With RPBE//r2SCAN+rVV10, we obtain for the etch step *Ga + *NH2 + HF(g) → *Ga-F + NH3(g) (HF turning NH2 into NH3; once the site has reacted with 1 HF) on GaN(10-10), with one F on each top Ga and one H on each top N (0.99 nm² cell) (remark: not checked against measurements; a higher saddle may lie on the way; the saddle covers only a later part of the step) a barrier height ΔE‡ above the adsorbed pre-reaction complex of 1.21 eV and a transition state energy ETS referenced to the free reactants of 0.98 eV.
Calculations on the reaction Y-O-H* + GaMe3 → Y-O-GaMe2* + CH4 (next cycle's ligand exchange; following O-H* + YCp3 → O-Y(C5H5)2* + CpH and then O-Y(C5H5)2* + H2O → O-Y(C5H5)(OH)* + CpH and then O-Y(C5H5)(OH)* + H2O → O-Y(OH)2* + CpH; the grafted Y is bonded to three O and one OH of the surface) on α-cristobalite SiO2(101) with 4.9 single silanols per nm² (1.63 nm² cell) with r2SCAN+rVV10 (remark: this method missed its lab check on barriers; a surface group had already gained or lost an atom, unlike in the equation; the starting fragment isn't quite the equation's) yield an intrinsic activation energy (adsorbed state to transition state) of 1.38 eV, a transition state energy ETS referenced to the non-interacting reactants of -0.09 eV and an Ea,rev (from adsorbed products) of 1.48 eV.
With RPBE//r2SCAN+rVV10, we obtain for the reaction SiH2Cl* → SiH2* + Cl* (decomposition of an adsorbed fragment; the group's Cl moves to a surface Si atom that is three or more bonds from its site, and its Si atom bonds to a surface Si atom that is two bonds from its site) at the two atoms of one dimer (Si-SiH2Cl and Si-Cl) on otherwise clean Si(001)-2×1 with one Ge atom in the nearest like top site not bonded to the site (slab model with a 2.36 nm² lateral cell) (remark: r2SCAN+rVV10 missed its lab check on barriers; a state with two lone dangling bonds may have a lower, spin-polarized form; the reference surface relaxed to a lower form) an energy barrier of 0.69 eV and a reverse barrier height Eb,rev of 0.97 eV.
With RPBE//r2SCAN+rVV10, we obtain for the etch step (*Ge)(*GeH)2GeF + H2O(g) → (*GeH)2GeF(OH) + *GeH (H2O breaking the Ge-Ge back bond) on Ge(110), with one H on each top Ge atom (1.36 nm² cell) (remark: r2SCAN+rVV10 missed its lab check on barriers) a barrier height ΔE‡ above the adsorbed pre-reaction complex of 1.47 eV, a transition state energy ETS referenced to the free reactants of 1.43 eV and a back-reaction barrier of 0.86 eV.
Calculations on the reaction N-H* + SiH3Cl → N-SiH3* + HCl (first ligand exchange) on β-Si₃N₄(0001) surface with 6.0 NH₂/nm² and 6.0 NH/nm² (simulation box cross-sectional area: 1.50 nm2) with HSE06-D3(BJ)//r2SCAN+rVV10 (remark: r2SCAN+rVV10 missed its lab check on barriers) yield a barrier height above an intermediate of 0.51 eV, a transition state energy ETS referenced to the non-interacting reactants of -0.08 eV, an activation energy of the back reaction from an intermediate of 0.43 eV and an overall Ea (max. rise from any state to a later state, incl. desorption) of 0.69 eV.
With rev-vdW-DF2//r2SCAN+rVV10, we obtain for the ligand transfer F* + Zn(C2H5)2 → C2H5* + ZnF(C2H5), which hands C2H5 to a top Al atom (originally bonded to 3 O and 3 F) on α-Al₂O₃(0001) slab with a fluorinated surface holding 15.3 F per nm² (periodic surface cell, 1.37 nm² in area) (remark: r2SCAN+rVV10 missed its lab check on barriers) a barrier height measured from the adsorbed state of 1.68 eV, an apparent activation barrier relative to the separated reactants of 1.33 eV, an Ea,rev (from the adsorbed products) of 0.34 eV and an overall activation barrier including product desorption (maximum energy increase from any state to a subsequent one) of 2.20 eV.
With rev-vdW-DF2//r2SCAN+rVV10, we obtain for the etch step (*Si)SiCl3 + *Si-Cl → *Si-*Si + SiCl4(g), where the two that stay were already bonded before the step (SiCl4 leaving, with a neighbour's Cl; once the site has reacted with 2 Cl2; Ge in place of one of the site's Si neighbours) on Si(100)-(2×1), with one Cl on each dimer atom (1.18 nm² cell) (remark: r2SCAN+rVV10 missed its lab check on barriers; includes the strain of a crowded layer; other bonds change too) an E_act relative to an intermediate state of 0.49 eV and an Ea,rev (from the adsorbed products) of 1.52 eV.
Calculations on the reaction Si-O + H2S → Si-SH + H-O of one molecule with one Si-O bond in F-doped silicon oxide (SiOF) with 7 at.% F (amorphous Si₃₆F₈O₆₈ model) (bond with min. ETS among those tested) with rev-vdW-DF2 on r2SCAN+rVV10 geometries (remark: barely checked against measurements; the glass is a bond-switching model; probably about 0.2 eV too low, to judge by coupled cluster on molecules) yield a transition-state energy above the molecule's lowest state beside the bond of 1.63 eV.
With RPBE//r2SCAN+rVV10, we obtain for the etch step F2(g) → F (on 1 O) + F (on 1 W) (F2 breaking its F-F bond) on clean m-WO₃(001) (periodic surface cell, 1.08 nm² in area) (remark: not checked against measurements; a lower path may exist) a barrier height measured from the adsorbed state of 0.25 eV, an apparent activation barrier relative to the separated reactants of 0.44 eV, a transition-state energy relative to the final state, ETS − EFS of 0.90 eV and an effective barrier, defined as the largest rise from any state to a later state of 0.44 eV.
Calculations on the ligand transfer F* + NbCl5 → Cl* + NbFCl4, which hands Cl to a top Al atom (originally bonded to 4 F and 2 O) on amorphous form of AlOF (periodic surface cell, 1.39 nm² in area) with r2SCAN+rVV10 (remark: this method missed its lab check on barriers; a higher saddle may lie on the way; a lower path may exist; one site of one small amorphous model; the barrier may be largely the molecule's release from another site; the starting site has a lower form) yield a barrier height measured from the adsorbed state of 1.35 eV, an apparent activation barrier relative to the separated reactants of -0.28 eV, an Ea,rev (from the adsorbed products) of 0.04 eV and an overall activation barrier including product desorption (maximum energy increase from any state to a subsequent one) of 1.71 eV.
Calculations on the reaction Si-O + HCl → Si-Cl + H-O of one molecule with one Si-O bond in vitreous Al₂SiO₅ (at one 1.57 Å bond between the attacked Si (bonded to 4 O) and the leaving O (bonded to 1 Si and 1 Al, bond angle 134°), selected for its low transition state) with PBE0-D3(BJ) on r2SCAN+rVV10 geometries (remark: barely checked against measurements; a learned potential made the glass; other bonds change too; probably about 0.2 eV too low, to judge by coupled cluster on molecules; the search is unsure in glasses with a metal; the attacked bond doesn't fully break) yield a transition-state energy above the molecule's lowest state beside the bond of 0.59 eV.
With RPBE//r2SCAN+rVV10, we obtain for the reaction O-H* + Ti(OiPr)4 → O-Ti(OiPr)3* + iPrOH (first ligand exchange) on hydroxyl-covered β-Ga₂O₃(010) surface bearing 5.8 terminal and 5.8 bridging OH groups nm⁻² (slab model with a 1.37 nm² lateral cell) (remark: r2SCAN+rVV10 missed its lab check on barriers; crowded by its periodic images) a ΔE‡ (from the adsorbed state) of 0.06 eV, a relative energy of the transition state (zero = separated reactants) of 1.49 eV and an activation energy of the reverse reaction starting from the adsorbed products of 0.32 eV.
Calculations on the reaction O-H* + NiCp2 → O-Ni(C5H5)* + CpH (first ligand exchange) on hydroxylated monoclinic HfO₂(1̄11) surface with terminal and bridging OH densities of 2.3 and 2.3 nm⁻², respectively (slab model with a 1.31 nm² lateral cell) with r2SCAN+rVV10 (remark: this method missed its lab check on barriers; a higher saddle may lie on the way; a spin crossing wasn't calculated; the saddle may be that of another motion) yield an activation energy referenced to an intermediate of 1.26 eV, a relative energy of the transition state (zero = separated reactants) of 0.17 eV, a reverse activation barrier with an intermediate as starting state of 1.33 eV and an effective energy barrier including the desorption step (largest climb from any state to any later state) of 1.26 eV.
Calculations on the reaction C2H5* + H* → C2H6(g) (recombinative desorption) at two top atoms that face each other across a trough (In-C2H5 and P-H) on otherwise adsorbate-free InP(110) surface (slab model with a 1.47 nm² lateral cell) with HSE06-D3(BJ)//r2SCAN+rVV10 (remark: r2SCAN+rVV10 missed its lab check on barriers) yield an energy barrier of 1.07 eV and an activation energy of the reverse reaction starting from the adsorbed products of 1.83 eV.
Calculations on the reaction Si-O + HCl → Si-Cl + H-O of one molecule with one Si-O bond in vitreous HfSiO₄ (mean value for 2 representative bonds) with r2SCAN on r2SCAN+rVV10 geometries (remark: barely checked against measurements; a learned potential made the glass; probably about 0.2 eV too low, to judge by coupled cluster on molecules; the search is unsure in glasses with a metal; many such bonds gave no path; the molecule may have easier ways to react; at some sites the attacked bond doesn't fully break; at some sites it includes the molecule's move from another atom, where it may react more easily) yield a transition-state energy above the molecule's lowest state beside the bond of 1.31 eV.
Calculations on the ligand transfer F* + SiCl3(CH3) → Cl* + SiFCl2(CH3), which hands Cl to a top In atom (originally bonded to 6 F) on InF3(01-12) (1.17 nm² cell) with ωB97M-V//r2SCAN+rVV10 (remark: r2SCAN+rVV10 missed its lab check on barriers) yield a barrier height measured from the adsorbed state of 0.34 eV, an apparent activation barrier relative to the separated reactants of -0.21 eV and an Ea,rev (from the adsorbed products) of 0.96 eV.
Calculations on the ligand transfer O* + SOBr2 → O-SOBr* + Br*, which hands Br to a top In atom (originally bonded to 5 O) on bare bixbyite In2O3(111) (1.78 nm² cell) with r2SCAN+rVV10 (remark: not checked against measurements; the barrier may be largely the molecule's release from another site) yield a barrier height measured from the adsorbed state of 0.50 eV, an apparent activation barrier relative to the separated reactants of -0.64 eV and a transition-state energy relative to the final state, ETS − EFS of 1.05 eV.
With HSE06-D3(BJ)//r2SCAN+rVV10, we obtain for the reaction O-H* + MoO2Cl2 → O-MoO2Cl* + HCl (first ligand exchange) on hydroxylated wurtzite ZnO(10-10), with 3.0 terminal OH, 3.0 bridging OH and 3.0 H2O per nm² (simulation box cross-sectional area: 1.34 nm2) (remark: r2SCAN+rVV10 missed its lab check on barriers; other bonds change too) an intrinsic activation energy (adsorbed state to transition state) of 0.66 eV, a transition state energy ETS referenced to the non-interacting reactants of -0.77 eV, a reverse barrier (from the adsorbed state) of 0.60 eV and an overall Ea (max. rise from any state to a later state, incl. desorption) of 0.79 eV.
Calculations on the reaction Br* + H* → HBr(g) (recombinative desorption) at neighbouring atoms of two dimers in one row (Ge-Br and Sn-H) on otherwise H-covered Ge(001)-2×1 (2.56 nm² cell) with RPBE//r2SCAN+rVV10 (remark: r2SCAN+rVV10 missed its lab check on barriers; the saddle may be that of another motion) yield an energy barrier of 1.40 eV, an activation energy of the reverse reaction starting from the adsorbed products of 0.00 eV and an effective energy barrier including the desorption step (largest climb from any state to any later state) of 1.40 eV.